Calculated properties

formula; case; functional; remark; initial-state In 1s binding energy relative to the average for indium in the defect-free film [eV]; initial-state chemical shift of the In 1s XPS binding energy from the same atom's defect-free value [eV]
amorphous InGaZnO4 with a low mass density of 5.53 g cm⁻³; "In atom (bonded to 4 O; to 5 O without the defect; 2.89 Å from the defect) at interstitial H (charge -1; as a hydroxyl; nearest metals Zn at 2.4 Å, Zn at 2.4 Å, Ga at 2.5 Å, In at 2.9 Å and Ga at 2.9 Å)"; DFT-r2SCAN; "not checked against measurements; a learned potential made the glass; metals trap two of the electrons, and in HSE06 such forms are almost never as stable as charge +1; includes a lasting rearrangement of the glass; without the cell's charged background, about 0.2 eV higher per unit of positive charge; with the core hole its sign may differ"; 0.57; 0.71